Computed values

Compound	Space group	Case	Method	Remark	Maximum local spin moment [Bohr magnetons]
Ca6CoMn2NiO12	R32	-	mBEEF	not the ground state	2.718
Ba2O2RuSe2	C2/m	(010)-oriented surface, 4.0 Å film	r²SCAN	-	1.147
Ba2RuInO6	Fm-3m	-	WC	not the ground state	1.834
CrPSe4	P-1	-	r²SCAN	-	3.064
Au2CoIn2	P3m1	-	r²SCAN	-	1.672
HgMnO3	R-3	-	r²SCAN	-	2.614
CuGdS2	P2_1/c	(100)-oriented surface, 12.5 Å film	HSE	-	7.019
ZrP2O6F2	P-3	neutral P vacancy, 33-atom cell	r²SCAN+D3(BJ)	-	1.295